Simulation summary

Formula  Symmetry  Case  Theory  Remark  Result
orthorhombic AgCuAu$_{2}$Sn$_{2}$  Cmcm  -  r2SCAN meta-GGA  -  DOS within ~0.4 eV of E$_{F}$ 0.302 states/eV per atom
tetragonal HfSn$_{3}$Se$_{8}$  P$\bar{4}$m2  -  r2SCAN+rVV10  doubtful: the average over energy may be far from the value at the Fermi level itself, and can even change the other way  DOS within ~0.4 eV of E$_{F}$ 0.197 states/eV per atom
cubic Fe$_{4}$Co$_{3}$Pd  Im$\bar{3}$m  -  DFT-LDA  doubtful  DOS within ~0.4 eV of E$_{F}$ 1.167 states/eV per atom
monoclinic Si$_{5}$C$_{7}$  Cm  biaxially strained by +0.5% in the (010) plane  r2SCAN meta-GGA  -  DOS within ~0.4 eV of E$_{F}$ 0.087 states/eV per atom; E$_{strain}$ 0.694 meV/atom; ⟨σ$_{∥}$⟩ (tension positive) 2.060 GPa
monoclinic ordered W$_{0.5}$Mo$_{0.5}$Te$_{2}$  P2$_{1}$/m  [100]–[010] shear strain: +2.25%  optB88-vdW  -  DOS within ~0.4 eV of E$_{F}$ 0.328 states/eV per atom
orthorhombic WGe$_{2}$SiO$_{8}$  Imm2  external pressure of 4 GPa  DFT (PBE)  -  DOS within ~0.4 eV of E$_{F}$ 0.217 states/eV per atom
orthorhombic Fe$_{3}$C (iron carbide)  Pnma  -  WC  -  DOS within ~0.4 eV of E$_{F}$ 1.003 states/eV per atom; spin polarisation near the Fermi level -1.44 %; maximum site-projected spin moment 1.813 Bohr magnetons
C14 HfFe2  P63/mmc  on the lattice of TiFe2  SCAN  -  DOS within ~0.4 eV of E$_{F}$ 0.614 states/eV per atom; spin polarisation near the Fermi level -9.25 %; maximum site-projected spin moment 2.082 Bohr magnetons
cubic LaFe$_{4}$Sb$_{12}$  Im$\bar{3}$  -  optB86b-vdW  doubtful  DOS within ~0.4 eV of E$_{F}$ 0.372 states/eV per atom; spin polarisation near the Fermi level -42.49 %
Ta4FeS8  F-43m  -  r2SCAN meta-GGA  -  DOS within ~0.4 eV of E$_{F}$ 0.513 states/eV per atom; spin polarisation near the Fermi level -48.54 %; maximum site-projected spin moment 3.355 Bohr magnetons
cubic TaO$_{2}$ (tantalum dioxide)  Pa$\bar{3}$  -  r2SCAN meta-GGA  -  DOS within ~0.4 eV of E$_{F}$ 0.714 states/eV per atom
monoclinic Ni$_{2}$TeCS$_{2}$  P2$_{1}$  -  DFT-LDA  -  DOS within ~0.4 eV of E$_{F}$ 0.558 states/eV per atom
trigonal CrMoN$_{2}$  P3m1  P3m1 atomic arrangement with 19% mixed pairs  DFT (PBE)  -  DOS within ~0.4 eV of E$_{F}$ 0.618 states/eV per atom
tetragonal RbZrFeAs$_{2}$  I$\bar{4}$m2  moments aligned ferromagnetically  DFT (PBE)  -  DOS within ~0.4 eV of E$_{F}$ 0.497 states/eV per atom; spin polarisation near the Fermi level -88.88 %; maximum site-projected spin moment 2.958 Bohr magnetons
rhombohedral ordered Ta$_{0.625}$Nb$_{0.375}$C  R3m  -  DFT (PBE)  -  DOS within ~0.4 eV of E$_{F}$ 0.342 states/eV per atom
hexagonal TaMo$_{3}$S$_{8}$  P$\bar{6}$m2  uniaxial strain ε = +1.5% along [0001]  r2SCAN+D3(BJ)  -  DOS within ~0.4 eV of E$_{F}$ 0.165 states/eV per atom; E$_{strain}$ 0.637 meV/atom; tension-positive uniaxial stress 0.712 GPa